Compound, Space group, Theory, Bulk modulus [GPa]
Cr4MoSc, F-43m, HISS, 248
Hg3PbMg2Se3Te3, Cm, PET-MAD-S 1.6 (machine-learned potential), 35
InCdPTe, R3m, PET-OMat-S (machine-learned potential), 43
In2ZrSi, I4/mmm, DFT (PBEsol), 99